Q: What does LDA give for neutral N<sub>As</sub> in As<sub>2</sub>GaIn<sub>3</sub>N<sub>2</sub> [#38] (pure-element reservoirs, 32-atom supercell) (remark: doubtful: it includes the strain energy of another functional's geometry)?
A: The E<sub>form</sub> is 0.13 eV.

Q: What does HSE06 give for neutral V<sub>Bi</sub> in BiCl<sub>6</sub>Cu<sub>2</sub>K [#148] (pure-element reservoirs, 40-atom supercell) (remark: doubtful: it includes the strain energy of another functional's geometry)?
A: The E<sub>form</sub> is 3.04 eV.

Task: estimate the PBEsol result for the (0 0 1) face of PbTe<sub>4</sub>Y<sub>2</sub> [#12] (thickness t = 13.6 Å).
Answer: nearest-neighbor distance averaged over all atoms 3.003 Å, vertical distance between the film's topmost and bottommost nuclei 12.23 Å and smallest interatomic separation 2.964 Å

Task: estimate the r²SCAN+D3(BJ) result for Re<sub>In</sub> in indium digermanate (In<sub>2</sub>Ge<sub>2</sub>O<sub>7</sub>) [#227] (1 out of 8) (remark: doubtful).
Answer: net spin magnetic moment per cell 0.111 Bohr magnetons and maximum site-projected spin moment 0.073 Bohr magnetons

Q: What does PET-OMAD-S (machine-learned potential) give for AuIn<sub>3</sub> [#225]?
A: The mean atomic volume is 22.8 Å³/atom.

Task: estimate the evGW@r²SCAN result for CdS<sub>5</sub>Sn<sub>5</sub>Te [#8].
Answer: computed E<sub>g</sub> 1.03 eV

Q: What does r²SCAN give for NbSe<sub>8</sub>TaTi<sub>2</sub> [#8] (remark: doubtful: it includes the strain energy of another functional's geometry)?
A: The enthalpy of formation is -0.86 eV atom⁻¹.

Q: What does PBEsol give for neutral Sb<sub>i</sub> in C<sub>2</sub>GeNb<sub>4</sub>Sb [#187] (32 atoms per supercell)?
A: The density of states within about 0.4 eV of the Fermi energy is 0.474 states/eV per atom.

Q: What does PBEsol give for Ba<sub>2</sub>BiFeO<sub>6</sub> [#225] (remark: not the ground state)?
A: The mean atomic volume is 14.0 Å³/atom.

Task: estimate the PBEsol result for the (11-20) face of Se<sub>2</sub>SnTa [#187] (thickness t = 5.1 Å) (remark: doubtful).
Answer: density of states within about 0.2 eV of the Fermi energy 0.657 states/eV per atom

Task: estimate the r²SCAN+D3(BJ) result for Ge substituting for O (site 8 of 8) in SiO2 [C2/m] (1 in 24).
Answer: substitution energy E<sub>sub</sub> 7.42 eV

Q: What does LDA give for the (010) surface of IrPdSi2 [P21/m] (8.8 Å film)?
A: The density of states within about 0.2 eV of the Fermi energy is 0.469 states/eV per atom.